r2SCAN+rVV10 predicts that a Cl atom (in BCl2; bonded to B; accepting an H bond from O; one of 2 alike) of the adsorbed product of the step O-H* + BCl3 → O-BCl2* + HCl on hydroxylated ZnO(10-10) surface of wurtzite with 3.0 terminal OH, 3.0 bridging OH and 3.0 H2O molecules per nm² (coverage 0.75 per nm²) (remark: the product may have lower forms) has a Cl–B bond length of 1.90 Å, a H···acceptor distance of the hydrogen bond accepted from O of 2.40 Å and a z − z(top heavy atom of the adsorbate-free surface) of 0.9 Å.

r2SCAN+rVV10 gives a Cl atom (bonded to B; one of 3 alike) of intact adsorbed BCl3 on a-Si3N4 whose surface holds 4.3 F and 4.3 NH per nm² (coverage 0.86 per nm²) (remark: one small patch, and a learned potential made the glass; the surface is metastable, as it has a lower form) a Cl–B bond length of 1.86 Å and a z − z(top heavy atom of the adsorbate-free surface) of 1.0 Å.

r2SCAN+rVV10 gives a Cl atom (bonded to B, and to Hf of the surface; accepting an H bond from N) of intact adsorbed BCl3 on aminated monoclinic HfO2(001), with 3.8 bridging NH2 and 3.8 bridging OH per nm² (coverage 0.95 per nm²) (remark: the surface is metastable, as it has a lower form) a Cl–B bond length of 1.95 Å, a distance from adsorbate Cl to the bonded surface Hf atom of 2.92 Å, a H···acceptor distance of the hydrogen bond accepted from N of 2.56 Å and a z − z(top heavy atom of the adsorbate-free surface) of 1.6 Å.